{"formula": "Mo (molybdenum)", "sg": "Im-3m", "case": "(100) cleavage with Mn replacing Mo atoms at the fracture plane, Mn coverage 2.52 atoms nm⁻² or 1 per 4 primitive 1×1 cells, no net cell charge, cleavage through a 1.58 Å interlayer gap", "xc": "PBEsol on rescaled r2SCAN geometries", "remark": "the same calculation in r2SCAN missed its lab check; may be of another magnetic state", "change in the relaxed work of separation per Mn atom (its segregation energy from the crystal to the new surface, negative if it embrittles) [eV]": -0.89, "relative change in the relaxed work of separation (from the pure crystal's) [%]": -5.1}